Simulation summary

| crystal | symmetry | case | method | remark | result |
|---|---|---|---|---|---|
| 4H-SiC | P63mc | Ge on Si's site next to Mg on Si's site, on the hexagonal site of Si and the quasi-cubic site of Si, net spin 1 μB at charge -1 and 0 μB at charge -2 | DD-r²SCAN | the pair isn't bound at some charges; such values missed their lab check | emission FWHM at 0 K for electron capture in charge state -1 0.43 eV; full width at half maximum of the emission band at 0 K for hole capture at charge -2 0.36 eV |
| monoclinic hafnium dioxide | P2_1/c | W_i center, net magnetization 1 μB (q = +3), 0 μB (q = +2) | HSE06 | such values missed their lab check | emission FWHM at 0 K for electron capture in charge state +3 0.46 eV |